Formula	Space group	System	Theory	Result
CsPdPtSe3	C2/m	-	r²SCAN, of the electrons alone	real part of the refractive index 2.943; optical anisotropy Δn 1.235
La2IClO6	P1	element: I	a learned potential, harmonic, on a structure that the potential relaxed and DFT didn't	wavenumber of the lowest-lying q = 0 optical phonon computed with an ML potential (negative for an unstable mode) 77 cm-1; MLIP highest zone-center phonon frequency without the non-analytical correction 768 cm-1; lowest cell-doubling zone-boundary phonon frequency (MLIP, imaginary modes shown as negative) 20 cm-1; frequency of the most unstable phonon mode with a machine-learned interatomic potential (negative, or 0 if all modes are stable) 0 cm-1; highest phonon wavenumber calculated with a machine-learning force field 802 cm-1; MLIP-predicted mean phonon wavenumber 339 cm-1
PdCuTlSe5	P2_1/m	-	an optimally tuned hybrid with spin-orbit coupling	calculated E_gap 1.31 eV
MoO3H	P1	-	r²SCAN	optical permittivity ε_opt 5.70